First-principles data

Sn2SO, 2D form; RPBE (remark: doubtful); conduction band minimum below the vacuum level 3.41 eV
SbAsN2, sheet, +1.5% biaxial strain in its plane; revPBE; conduction band minimum below the vacuum level 2.91 eV